Relaxed structures from a DFT study of Ga on Si's site at the C core of the basal 90° Shockley partial in SiC (P63mc)

They can include metastable forms and reference structures, such as a clean host or a free molecule. Learned potentials proposed many of the starting structures, and made any amorphous part.

The defect in the dipole's cell (C448GaSi447, net moment 1 μB), relaxed in r2SCAN:
896
Lattice="19.5304 -20.1947 -1.4829 17.7455 20.1947 1.5496 0 0 12.3107" pbc="T T T"
C 7.008 -2.981 -0.083
Si 5.331 -2.253 -0.103
C 19.095 -17.97 -0.036
Si 20.897 -17.346 -0.037
C 20.98 -15.452 -0.013
C 15.687 -15.423 -0.015
Si 17.464 -14.799 -0.01
Si 22.778 -14.829 -0.005
C 17.498 -12.907 0.012
C 22.813 -12.922 0.021
Si 15.738 -12.273 0.014
Si 21.043 -12.287 0.02
Si 26.389 -12.312 0.043
C 10.429 -10.415 0.024
C 15.736 -10.396 0.033
C 21.051 -10.391 0.039
Si 13.963 -9.776 0.034
Si 19.273 -9.76 0.041
Si 24.619 -9.749 0.049
C 8.648 -7.952 0.006
Si 10.42 -7.354 0.039
C 31.81 -5.315 0.026
Si 6.934 -4.851 -0.032
Si 28.178 -4.585 0.035
C 33.729 -2.81 -0.009
C 28.168 -2.607 0
Si 31.962 -2.155 -0.023
C 26.396 -10.391 0.051
C 13.941 -7.9 0.052
C 19.251 -7.863 0.061
C 24.614 -7.83 0.064
C 29.972 -7.823 0.05
Si 15.696 -7.257 0.061
Si 21.022 -7.232 0.066
Si 26.398 -7.183 0.065
C 10.412 -5.508 0.063
C 15.646 -5.375 0.086
C 20.97 -5.339 0.088
C 26.383 -5.257 0.08
Si 12.138 -4.816 0.086
Si 17.392 -4.727 0.091
Si 22.738 -4.696 0.094
C 12.083 -2.935 0.134
C 17.281 -2.835 0.115
C 22.626 -2.799 0.124
Si 15.482 -2.217 0.126
Si 20.795 -2.189 0.119
Si 26.232 -2.087 0.131
C 20.588 -0.304 0.138
Si 18.774 0.324 0.129
Si 10.317 -2.407 0.159
C 15.264 -0.335 0.152
Si 13.431 0.282 0.2
Si 24.05 0.375 0.192
C 25.862 -0.222 0.301
C 9.894 -0.585 0.451
C 8.303 -0.562 1.103
C 29.6 -0.197 1.303
C 4.43 -2.88 1.446
Si 7.888 -2.387 1.443
Si 2.709 -2.214 1.449
C 2.919 -0.32 1.409
Si 4.751 0.293 1.365
Si 31.409 0.394 1.429
C 4.91 2.183 1.418
Si 6.759 2.758 1.44
Si 18.243 -17.331 1.506
C 23.654 -15.472 1.529
C 18.326 -15.441 1.526
Si 14.835 -14.773 1.528
Si 20.111 -14.812 1.53
C 14.857 -12.893 1.549
Si 7.766 -7.348 1.538
C 7.778 -5.495 1.522
C 30.993 -2.758 1.529
Si 34.665 -2.187 1.524
Si 29.203 -2.063 1.501
C 34.867 -0.291 1.489
Si 36.678 0.334 1.499
C 31.582 2.278 1.499
Si 33.361 2.886 1.511
Si 28.168 3.026 1.527
C 6.819 4.677 1.491
C 28.18 4.869 1.541
Si 29.95 5.456 1.539
C 8.631 7.238 1.545
C 12.208 9.784 1.548
Si 10.43 10.437 1.543
C 15.799 12.311 1.529
C 21.099 12.283 1.534
Si 17.583 12.931 1.527
Si 22.871 12.888 1.535
Si 12.241 12.972 1.527
C 17.641 14.825 1.504
C 22.907 14.762 1.511
Si 14.097 15.484 1.502
Si 19.433 15.452 1.5
C 19.548 17.349 1.467
Si 17.806 17.995 1.468
C 20.15 -12.913 1.554
C 25.488 -12.943 1.576
Si 13.093 -12.268 1.551
Si 18.384 -12.282 1.555
Si 23.715 -12.298 1.566
C 13.088 -10.405 1.568
C 18.388 -10.394 1.575
C 23.724 -10.389 1.583
Si 11.313 -9.803 1.566
Si 16.614 -9.763 1.576
Si 21.943 -9.756 1.583
Si 27.291 -9.749 1.593
C 11.302 -7.945 1.578
C 16.589 -7.875 1.597
C 21.928 -7.851 1.602
C 27.295 -7.817 1.601
Si 13.054 -7.295 1.593
Si 18.352 -7.242 1.603
Si 23.706 -7.212 1.607
Si 29.079 -7.176 1.589
C 13.02 -5.424 1.621
C 18.297 -5.355 1.626
C 23.666 -5.31 1.627
C 29.091 -5.237 1.576
Si 9.541 -4.914 1.604
Si 14.752 -4.751 1.63
Si 20.054 -4.715 1.631
Si 25.445 -4.651 1.63
Si 30.922 -4.664 1.562
C 10.568 2.051 1.568
C 21.256 2.229 1.646
C 26.436 2.389 1.638
Si 12.3 2.76 1.638
Si 17.703 2.837 1.641
Si 22.988 2.881 1.645
C 12.24 4.674 1.604
C 17.619 4.726 1.611
C 22.925 4.761 1.61
Si 8.633 5.3 1.568
Si 14.017 5.328 1.603
Si 19.38 5.366 1.607
Si 24.664 5.434 1.596
C 13.995 7.241 1.577
C 19.342 7.258 1.583
C 24.645 7.301 1.578
C 29.954 7.322 1.559
Si 12.206 7.867 1.57
Si 17.558 7.879 1.578
Si 22.869 7.896 1.579
Si 28.181 7.926 1.563
C 17.551 9.771 1.557
C 22.857 9.766 1.563
Si 15.775 10.406 1.55
Si 21.088 10.398 1.556
Si 26.397 10.383 1.566
C 9.556 -3.088 1.671
C 14.655 -2.861 1.662
C 19.939 -2.821 1.655
C 25.356 -2.747 1.667
Si 12.869 -2.258 1.683
Si 18.127 -2.201 1.656
Si 23.49 -2.162 1.667
C 17.929 -0.317 1.67
C 23.234 -0.28 1.718
Si 16.11 0.31 1.683
Si 21.423 0.34 1.68
C 15.946 2.202 1.651
C 12.588 -0.384 1.762
Si 10.711 0.202 1.878
Si 26.615 0.548 1.875
Si 7.467 0.213 2.753
Si 28.841 0.556 2.813
C 5.598 -0.375 2.876
C 19.095 -17.97 3.042
Si 20.898 -17.346 3.042
Si 6.933 -4.849 3.045
C 7.006 -2.98 2.994
Si 5.325 -2.256 2.974
C 32.221 -0.264 2.98
Si 2.067 0.321 2.958
Si 34.031 0.352 3.023
C 7.569 2.07 2.956
C 2.229 2.212 2.98
C 34.199 2.24 3.048
C 29.009 2.395 3.044
Si 4.05 2.823 2.975
Si 30.769 2.95 3.046
Si 5.935 5.328 3.031
C 14.973 14.842 3.044
C 20.286 14.806 3.044
Si 22.068 15.422 3.04
Si 16.776 15.465 3.039
C 16.888 17.364 3.013
C 20.98 -15.452 3.066
C 15.687 -15.423 3.063
Si 17.464 -14.799 3.068
Si 22.778 -14.829 3.072
C 17.498 -12.907 3.09
C 22.814 -12.922 3.099
Si 15.738 -12.273 3.092
Si 21.043 -12.287 3.097
Si 26.389 -12.312 3.124
C 10.429 -10.415 3.102
C 15.736 -10.396 3.111
C 21.052 -10.391 3.117
C 26.396 -10.391 3.129
Si 13.963 -9.776 3.111
Si 19.273 -9.76 3.118
Si 24.619 -9.749 3.126
C 8.648 -7.951 3.083
C 13.941 -7.9 3.13
C 19.251 -7.863 3.139
C 24.614 -7.83 3.142
C 29.973 -7.823 3.129
Si 10.42 -7.354 3.116
Si 15.696 -7.257 3.139
Si 21.022 -7.232 3.144
Si 26.398 -7.183 3.143
C 10.412 -5.508 3.141
C 31.81 -5.315 3.104
Si 28.178 -4.585 3.113
C 33.729 -2.81 3.069
C 28.168 -2.607 3.078
Si 31.962 -2.155 3.055
C 9.528 4.741 3.112
C 14.939 4.709 3.149
C 25.549 4.832 3.136
C 30.812 4.818 3.072
Si 11.31 5.308 3.131
Si 16.708 5.352 3.145
Si 22.031 5.384 3.145
Si 27.302 5.471 3.091
C 11.322 7.239 3.11
C 16.674 7.252 3.12
C 21.998 7.268 3.122
C 27.296 7.328 3.1
Si 9.531 7.862 3.094
Si 14.884 7.87 3.114
Si 20.22 7.884 3.118
Si 25.52 7.916 3.113
C 9.537 9.793 3.082
C 14.883 9.773 3.093
C 20.208 9.767 3.098
C 25.511 9.773 3.106
Si 13.104 10.416 3.086
Si 18.437 10.403 3.092
Si 23.737 10.388 3.099
C 13.126 12.331 3.069
C 18.456 12.299 3.069
C 23.739 12.259 3.079
Si 14.919 12.943 3.065
Si 20.233 12.919 3.068
C 15.646 -5.376 3.164
C 20.97 -5.339 3.166
C 26.383 -5.257 3.158
Si 12.138 -4.815 3.163
Si 17.393 -4.727 3.169
Si 22.738 -4.696 3.172
C 12.085 -2.934 3.212
C 17.282 -2.836 3.193
C 22.626 -2.799 3.202
Si 10.321 -2.395 3.237
Si 15.483 -2.218 3.203
Si 20.795 -2.189 3.197
Si 26.232 -2.087 3.208
C 15.264 -0.335 3.231
C 20.587 -0.304 3.216
Si 18.774 0.324 3.207
C 13.251 2.168 3.201
C 18.613 2.215 3.183
C 23.872 2.261 3.19
Ga 9.534 2.688 3.159
Si 15.017 2.815 3.184
Si 20.359 2.853 3.18
Si 25.571 2.975 3.174
C 20.28 4.738 3.151
Si 13.428 0.278 3.276
Si 24.049 0.375 3.269
C 25.862 -0.221 3.379
C 9.902 -0.566 3.535
C 8.31 -0.556 4.175
C 29.6 -0.197 4.381
Si 4.752 0.293 4.442
C 4.43 -2.879 4.526
Si 7.89 -2.385 4.518
Si 2.709 -2.214 4.528
C 2.919 -0.32 4.49
Si 31.409 0.394 4.506
C 4.914 2.183 4.514
Si 6.767 2.756 4.501
C 19.548 17.348 4.546
Si 17.806 17.995 4.547
C 17.995 19.891 4.52
Si 18.243 -17.331 4.584
C 23.654 -15.472 4.608
C 18.325 -15.441 4.604
Si 14.834 -14.773 4.605
Si 20.111 -14.812 4.608
C 14.857 -12.893 4.627
C 20.15 -12.913 4.632
Si 13.093 -12.268 4.629
Si 18.384 -12.282 4.633
Si 23.714 -12.298 4.644
C 13.088 -10.405 4.646
Si 11.313 -9.803 4.644
Si 7.766 -7.347 4.616
C 7.779 -5.495 4.599
Si 30.922 -4.664 4.64
C 30.992 -2.758 4.607
Si 34.665 -2.187 4.602
Si 29.203 -2.063 4.578
C 34.867 -0.291 4.567
Si 36.678 0.334 4.578
C 31.582 2.278 4.577
Si 33.361 2.886 4.589
Si 28.168 3.026 4.604
C 6.82 4.674 4.568
C 28.18 4.869 4.619
Si 8.633 5.299 4.627
Si 29.95 5.456 4.617
C 8.63 7.239 4.641
C 29.954 7.322 4.637
Si 12.205 7.867 4.646
Si 28.181 7.926 4.641
C 12.208 9.784 4.629
C 17.551 9.771 4.634
C 22.857 9.766 4.64
Si 10.43 10.437 4.62
Si 15.775 10.406 4.628
Si 21.088 10.398 4.633
Si 26.397 10.383 4.644
C 15.799 12.31 4.607
C 21.099 12.283 4.611
Si 17.583 12.931 4.604
Si 22.871 12.889 4.613
Si 12.241 12.972 4.605
C 17.641 14.825 4.582
C 22.906 14.763 4.589
Si 14.097 15.484 4.58
Si 19.433 15.452 4.577
C 25.486 -12.946 4.654
C 18.388 -10.394 4.653
C 23.724 -10.389 4.66
Si 16.614 -9.763 4.654
Si 21.943 -9.756 4.661
Si 27.292 -9.75 4.671
C 11.302 -7.945 4.655
C 16.589 -7.875 4.675
C 21.928 -7.851 4.68
C 27.295 -7.818 4.678
Si 13.054 -7.295 4.671
Si 18.352 -7.242 4.681
Si 23.706 -7.213 4.684
Si 29.079 -7.176 4.666
C 13.02 -5.424 4.698
C 18.297 -5.355 4.704
C 23.666 -5.31 4.705
C 29.091 -5.237 4.653
Si 9.541 -4.913 4.68
Si 14.753 -4.751 4.708
Si 20.054 -4.715 4.709
Si 25.445 -4.651 4.707
C 9.557 -3.086 4.745
C 14.657 -2.863 4.74
C 19.939 -2.821 4.733
C 25.356 -2.747 4.744
Si 18.127 -2.202 4.734
Si 23.49 -2.162 4.745
C 17.93 -0.317 4.748
C 15.947 2.201 4.729
C 21.256 2.229 4.723
C 26.436 2.389 4.715
Si 12.309 2.758 4.74
Si 17.703 2.837 4.718
Si 22.988 2.881 4.722
C 12.239 4.671 4.68
C 17.619 4.726 4.689
C 22.925 4.761 4.688
Si 14.016 5.327 4.68
Si 19.38 5.366 4.685
Si 24.664 5.434 4.673
C 13.995 7.24 4.657
C 19.342 7.258 4.661
C 24.645 7.301 4.655
Si 17.558 7.879 4.656
Si 22.869 7.896 4.657
Si 12.871 -2.26 4.761
C 12.592 -0.389 4.844
C 23.234 -0.28 4.796
Si 16.11 0.31 4.76
Si 21.423 0.34 4.758
C 10.581 2.048 4.818
Si 10.72 0.187 4.982
Si 26.615 0.548 4.952
Si 7.499 0.211 5.82
Si 28.841 0.556 5.891
C 5.616 -0.361 5.952
Si 2.068 0.322 6.036
C 7.686 2.104 6.04
C 19.095 -17.969 6.121
Si 20.897 -17.345 6.12
C 20.98 -15.451 6.144
C 15.687 -15.423 6.14
Si 17.464 -14.799 6.146
Si 22.778 -14.828 6.15
Si 6.934 -4.85 6.122
C 7.009 -2.98 6.07
C 33.728 -2.81 6.147
Si 5.332 -2.252 6.05
Si 31.962 -2.155 6.133
C 32.221 -0.264 6.058
Si 34.031 0.352 6.101
C 2.228 2.213 6.061
C 34.199 2.24 6.126
C 29.009 2.395 6.121
Si 4.048 2.824 6.054
Si 30.769 2.95 6.123
Si 5.934 5.327 6.105
C 13.126 12.331 6.147
C 18.456 12.299 6.147
Si 14.919 12.943 6.143
Si 20.233 12.919 6.145
C 14.973 14.842 6.122
C 20.286 14.806 6.122
Si 22.068 15.422 6.119
Si 16.776 15.465 6.117
C 16.888 17.364 6.091
C 17.498 -12.907 6.168
C 22.813 -12.921 6.177
Si 15.737 -12.273 6.169
Si 21.043 -12.287 6.175
Si 26.39 -12.32 6.199
C 10.429 -10.415 6.18
C 15.736 -10.395 6.189
C 21.052 -10.391 6.195
C 26.399 -10.397 6.206
Si 13.963 -9.776 6.189
Si 19.273 -9.76 6.196
Si 24.62 -9.752 6.204
C 8.648 -7.952 6.161
C 13.941 -7.9 6.208
C 19.251 -7.863 6.216
C 24.615 -7.831 6.22
C 29.973 -7.824 6.207
Si 10.42 -7.354 6.193
Si 15.696 -7.257 6.217
Si 21.022 -7.232 6.222
Si 26.399 -7.183 6.221
C 10.412 -5.508 6.218
C 15.646 -5.375 6.242
C 20.97 -5.339 6.243
C 26.383 -5.258 6.235
C 31.81 -5.315 6.182
Si 12.138 -4.816 6.241
Si 17.393 -4.727 6.247
Si 28.178 -4.585 6.19
C 28.168 -2.607 6.156
Si 9.565 2.682 6.218
C 9.53 4.626 6.192
C 14.941 4.71 6.226
C 20.28 4.738 6.228
C 25.549 4.832 6.213
C 30.812 4.819 6.15
Si 11.32 5.292 6.205
Si 16.71 5.353 6.222
Si 22.031 5.384 6.222
Si 27.302 5.471 6.169
C 11.311 7.223 6.186
C 16.674 7.253 6.198
C 21.998 7.268 6.199
C 27.296 7.328 6.178
Si 9.529 7.867 6.172
Si 14.884 7.87 6.191
Si 20.22 7.884 6.196
Si 25.52 7.916 6.19
C 9.538 9.794 6.162
C 14.883 9.773 6.171
C 20.208 9.767 6.176
C 25.511 9.773 6.184
Si 13.105 10.416 6.165
Si 18.437 10.403 6.169
Si 23.737 10.388 6.176
C 23.739 12.259 6.157
Si 22.738 -4.696 6.25
C 12.084 -2.935 6.29
C 17.282 -2.836 6.271
C 22.626 -2.799 6.28
Si 10.319 -2.407 6.316
Si 15.483 -2.218 6.281
Si 20.795 -2.189 6.274
Si 26.232 -2.087 6.286
C 15.266 -0.335 6.31
C 20.588 -0.304 6.293
Si 18.774 0.324 6.285
Si 24.05 0.375 6.347
C 13.272 2.17 6.288
C 18.613 2.215 6.261
C 23.873 2.261 6.267
Si 15.029 2.817 6.267
Si 20.36 2.853 6.257
Si 25.571 2.975 6.252
Si 13.434 0.28 6.354
C 25.862 -0.221 6.456
C 9.898 -0.583 6.616
C 8.308 -0.561 7.256
C 29.599 -0.197 7.458
Si 4.76 0.293 7.518
C 4.433 -2.876 7.602
Si 7.889 -2.39 7.597
Si 2.711 -2.213 7.605
C 2.925 -0.319 7.566
C 34.867 -0.291 7.645
Si 31.409 0.394 7.584
C 4.934 2.183 7.583
Si 6.783 2.765 7.586
C 6.82 4.675 7.646
C 19.548 17.349 7.624
Si 17.806 17.995 7.625
C 17.996 19.891 7.599
Si 18.242 -17.331 7.661
C 23.655 -15.472 7.685
C 18.325 -15.44 7.681
Si 14.834 -14.773 7.683
Si 20.111 -14.811 7.686
C 14.856 -12.893 7.705
C 20.149 -12.912 7.709
C 25.487 -12.946 7.731
Si 13.093 -12.268 7.707
Si 18.384 -12.282 7.71
Si 23.714 -12.298 7.721
C 13.088 -10.405 7.724
C 18.388 -10.393 7.731
C 23.725 -10.39 7.738
Si 11.313 -9.803 7.721
Si 16.614 -9.763 7.732
Si 21.943 -9.757 7.738
Si 27.292 -9.752 7.749
C 11.302 -7.945 7.733
Si 7.766 -7.348 7.693
Si 13.054 -7.295 7.749
Si 29.079 -7.176 7.744
C 7.778 -5.496 7.676
C 29.091 -5.237 7.731
Si 30.922 -4.664 7.717
C 30.992 -2.758 7.684
Si 34.665 -2.187 7.68
Si 29.202 -2.064 7.656
Si 36.678 0.335 7.655
C 31.582 2.278 7.655
Si 33.36 2.887 7.667
Si 28.168 3.026 7.682
C 28.18 4.869 7.697
Si 8.631 5.281 7.711
Si 29.95 5.456 7.694
C 8.636 7.219 7.71
C 13.993 7.239 7.734
C 19.342 7.258 7.738
C 24.645 7.301 7.733
C 29.954 7.322 7.715
Si 12.203 7.861 7.723
Si 17.559 7.879 7.734
Si 22.869 7.897 7.734
Si 28.181 7.926 7.718
C 12.207 9.779 7.706
C 17.551 9.771 7.712
C 22.857 9.766 7.718
Si 10.43 10.436 7.699
Si 15.776 10.406 7.706
Si 21.088 10.398 7.711
Si 26.397 10.383 7.721
C 15.799 12.31 7.685
C 21.099 12.283 7.689
Si 17.583 12.931 7.682
Si 22.871 12.889 7.69
Si 12.241 12.973 7.683
C 17.641 14.825 7.66
C 22.907 14.763 7.666
Si 14.097 15.484 7.657
Si 19.433 15.452 7.655
C 16.589 -7.875 7.752
C 21.928 -7.851 7.757
C 27.296 -7.819 7.756
Si 18.352 -7.242 7.758
Si 23.707 -7.213 7.762
C 13.019 -5.424 7.776
C 18.297 -5.355 7.781
C 23.666 -5.311 7.782
Si 9.541 -4.917 7.759
Si 14.752 -4.75 7.785
Si 20.054 -4.715 7.787
Si 25.445 -4.651 7.785
C 9.555 -3.091 7.825
C 14.654 -2.859 7.818
C 19.939 -2.821 7.811
C 25.356 -2.747 7.822
Si 12.867 -2.257 7.838
Si 18.128 -2.201 7.812
Si 23.491 -2.162 7.823
C 17.93 -0.317 7.826
Si 16.112 0.31 7.839
Si 21.423 0.34 7.836
C 10.513 2.084 7.821
C 15.952 2.202 7.809
C 21.257 2.229 7.801
C 26.436 2.389 7.793
Si 12.308 2.764 7.804
Si 17.707 2.838 7.797
Si 22.989 2.881 7.8
C 12.24 4.671 7.759
C 17.62 4.726 7.767
C 22.925 4.762 7.765
Si 14.02 5.328 7.758
Si 19.38 5.366 7.762
Si 24.665 5.434 7.751
C 12.582 -0.378 7.92
C 23.234 -0.28 7.873
Si 26.615 0.549 8.03
Si 10.704 0.188 8.05
Si 7.495 0.208 8.902
C 5.616 -0.36 9.03
Si 28.842 0.556 8.969
C 7.008 -2.98 9.15
Si 5.332 -2.252 9.129
C 32.221 -0.264 9.135
Si 2.07 0.322 9.113
C 7.684 2.105 9.121
C 2.235 2.213 9.135
Si 4.057 2.825 9.13
C 19.094 -17.969 9.196
Si 20.896 -17.345 9.194
C 20.98 -15.451 9.22
C 15.687 -15.423 9.218
Si 17.464 -14.799 9.223
Si 22.777 -14.828 9.227
C 17.498 -12.907 9.245
Si 15.737 -12.273 9.247
C 8.648 -7.952 9.239
Si 6.934 -4.851 9.201
C 33.728 -2.81 9.225
C 28.168 -2.607 9.233
Si 31.962 -2.155 9.21
Si 34.031 0.352 9.178
C 34.198 2.24 9.203
C 29.008 2.395 9.199
Si 30.769 2.95 9.201
C 30.812 4.819 9.228
Si 5.934 5.328 9.187
Si 27.302 5.471 9.247
Si 9.53 7.86 9.249
C 9.538 9.789 9.237
C 14.883 9.773 9.248
Si 13.105 10.414 9.241
Si 18.438 10.404 9.247
C 13.126 12.33 9.224
C 18.457 12.3 9.225
C 23.739 12.258 9.235
Si 14.919 12.943 9.22
Si 20.234 12.919 9.223
C 14.973 14.842 9.2
C 20.287 14.807 9.199
Si 22.069 15.424 9.196
Si 16.776 15.465 9.195
C 16.888 17.364 9.169
C 22.813 -12.921 9.254
Si 21.043 -12.287 9.253
Si 26.39 -12.319 9.278
C 10.429 -10.415 9.257
C 15.736 -10.396 9.266
C 21.051 -10.391 9.272
C 26.399 -10.397 9.284
Si 13.963 -9.776 9.267
Si 19.273 -9.76 9.274
Si 24.62 -9.751 9.282
C 13.941 -7.9 9.285
C 19.251 -7.863 9.294
C 24.615 -7.831 9.297
C 29.973 -7.824 9.283
Si 10.42 -7.355 9.271
Si 15.696 -7.257 9.294
Si 21.022 -7.232 9.299
Si 26.399 -7.183 9.298
C 10.412 -5.51 9.296
C 15.645 -5.375 9.32
C 20.97 -5.339 9.321
C 26.383 -5.258 9.313
C 31.81 -5.315 9.259
Si 12.138 -4.816 9.319
Si 17.392 -4.727 9.325
Si 22.738 -4.696 9.328
Si 28.178 -4.585 9.268
C 17.281 -2.835 9.349
C 18.616 2.215 9.339
C 23.873 2.262 9.345
Si 9.55 2.69 9.299
Si 15.024 2.817 9.34
Si 20.362 2.853 9.335
Si 25.571 2.975 9.33
C 9.528 4.627 9.273
C 14.94 4.71 9.304
C 20.281 4.738 9.306
C 25.549 4.832 9.291
Si 11.321 5.292 9.288
Si 16.71 5.353 9.3
Si 22.032 5.384 9.3
C 11.312 7.22 9.265
C 16.674 7.252 9.276
C 21.999 7.268 9.277
C 27.296 7.328 9.256
Si 14.884 7.87 9.269
Si 20.22 7.885 9.274
Si 25.52 7.916 9.268
C 20.208 9.768 9.253
C 25.511 9.773 9.261
Si 23.737 10.388 9.254
C 12.084 -2.934 9.367
C 22.626 -2.799 9.357
Si 10.318 -2.406 9.391
Si 15.482 -2.217 9.359
Si 20.796 -2.189 9.352
Si 26.232 -2.087 9.364
C 15.262 -0.334 9.386
C 20.588 -0.304 9.371
Si 13.428 0.28 9.433
Si 18.776 0.324 9.362
Si 24.05 0.376 9.425
C 13.254 2.171 9.357
C 25.863 -0.221 9.534
C 9.897 -0.576 9.688
C 8.307 -0.56 10.334
C 29.599 -0.197 10.536
C 2.924 -0.318 10.643
Si 4.758 0.294 10.598
Si 18.243 -17.331 10.738
C 4.433 -2.876 10.68
Si 7.889 -2.39 10.676
Si 2.711 -2.213 10.683
Si 29.203 -2.063 10.734
C 34.867 -0.291 10.722
Si 36.678 0.335 10.732
Si 31.409 0.394 10.662
C 4.933 2.183 10.661
C 31.582 2.278 10.732
Si 6.782 2.765 10.673
Si 33.36 2.887 10.745
C 6.82 4.676 10.726
C 17.642 14.825 10.738
C 22.906 14.763 10.744
Si 14.097 15.484 10.735
Si 19.434 15.452 10.733
C 19.549 17.349 10.701
Si 17.807 17.995 10.702
C 17.998 19.891 10.676
C 23.653 -15.471 10.761
C 18.325 -15.441 10.759
Si 14.834 -14.773 10.761
Si 20.111 -14.812 10.763
C 14.857 -12.893 10.782
C 20.15 -12.913 10.787
C 25.486 -12.945 10.808
Si 13.093 -12.268 10.784
Si 18.384 -12.282 10.788
Si 23.714 -12.298 10.799
C 13.088 -10.405 10.801
C 18.388 -10.393 10.808
C 23.724 -10.389 10.816
Si 11.313 -9.803 10.799
Si 16.614 -9.763 10.809
Si 21.943 -9.756 10.816
Si 27.292 -9.75 10.826
C 11.302 -7.945 10.811
C 16.589 -7.875 10.83
C 21.928 -7.851 10.835
C 27.295 -7.818 10.833
Si 7.766 -7.348 10.771
Si 13.054 -7.295 10.826
Si 18.352 -7.242 10.836
Si 23.706 -7.213 10.839
Si 29.079 -7.176 10.821
C 7.778 -5.496 10.754
C 29.091 -5.237 10.809
Si 9.541 -4.917 10.836
Si 30.922 -4.664 10.795
C 30.992 -2.758 10.762
Si 34.665 -2.187 10.757
Si 28.168 3.026 10.76
C 12.24 4.672 10.837
C 17.62 4.727 10.844
C 22.925 4.762 10.843
C 28.18 4.869 10.774
Si 8.631 5.282 10.798
Si 14.02 5.329 10.837
Si 19.38 5.366 10.84
Si 24.665 5.434 10.829
Si 29.95 5.456 10.772
C 8.636 7.22 10.787
C 13.994 7.239 10.811
C 19.342 7.258 10.816
C 24.645 7.301 10.811
C 29.954 7.322 10.792
Si 12.203 7.861 10.803
Si 17.559 7.879 10.811
Si 22.869 7.896 10.812
Si 28.181 7.926 10.796
C 12.207 9.779 10.782
C 17.551 9.771 10.789
C 22.857 9.766 10.796
Si 10.43 10.436 10.775
Si 15.776 10.406 10.783
Si 21.088 10.398 10.789
Si 26.397 10.383 10.799
C 15.799 12.311 10.762
C 21.099 12.283 10.767
Si 17.584 12.931 10.76
Si 22.871 12.889 10.768
Si 12.241 12.973 10.76
C 13.019 -5.424 10.854
C 18.297 -5.355 10.859
C 23.666 -5.31 10.86
Si 14.751 -4.75 10.863
Si 20.054 -4.715 10.864
Si 25.445 -4.651 10.863
C 9.555 -3.091 10.9
C 14.653 -2.859 10.896
C 19.939 -2.821 10.888
C 25.356 -2.747 10.9
Si 12.866 -2.257 10.917
Si 18.127 -2.201 10.889
Si 23.491 -2.162 10.9
C 17.93 -0.317 10.902
Si 16.111 0.31 10.916
Si 21.424 0.34 10.914
C 10.51 2.086 10.872
C 15.951 2.202 10.881
C 21.257 2.229 10.879
C 26.436 2.389 10.871
Si 12.306 2.766 10.883
Si 17.707 2.838 10.872
Si 22.989 2.881 10.878
C 12.581 -0.377 10.999
C 23.234 -0.28 10.951
Si 10.701 0.189 11.13
Si 26.615 0.549 11.108
Si 7.493 0.21 11.985
Si 28.842 0.556 12.047
C 5.613 -0.361 12.109
C 32.221 -0.264 12.213
Si 2.067 0.322 12.19
C 7.684 2.104 12.201
C 2.227 2.213 12.209
Si 4.045 2.825 12.204
C 16.888 17.364 12.246
Si 34.031 0.352 12.256
C 34.199 2.24 12.281
C 29.009 2.395 12.277
Si 30.769 2.95 12.279
C 30.812 4.818 12.306
Si 5.933 5.329 12.269
Si 27.302 5.471 12.324
C 11.311 7.224 12.344
C 27.296 7.328 12.333
Si 9.529 7.868 12.326
Si 14.884 7.871 12.347
Si 25.52 7.916 12.346
C 9.538 9.794 12.313
C 14.883 9.773 12.325
C 20.208 9.767 12.331
C 25.511 9.773 12.339
Si 13.105 10.416 12.318
Si 18.437 10.404 12.325
Si 23.737 10.388 12.332
C 13.126 12.331 12.301
C 18.457 12.3 12.302
C 23.739 12.258 12.312
Si 14.919 12.944 12.298
Si 20.233 12.919 12.301
C 14.973 14.842 12.277
C 20.287 14.807 12.277
Si 22.069 15.423 12.274
Si 16.776 15.465 12.272
C 13.268 2.173 12.426
C 18.613 2.215 12.417
C 23.873 2.261 12.423
Si 9.565 2.682 12.383
Si 15.027 2.818 12.414
Si 20.36 2.853 12.413
Si 25.571 2.975 12.408
C 9.53 4.627 12.353
C 14.941 4.711 12.381
C 20.28 4.738 12.384
C 25.549 4.832 12.369
Si 11.32 5.293 12.37
Si 16.71 5.353 12.378
Si 22.031 5.384 12.378
C 16.674 7.253 12.353
C 21.998 7.268 12.355
Si 20.22 7.884 12.352
C 17.996 19.891 13.752
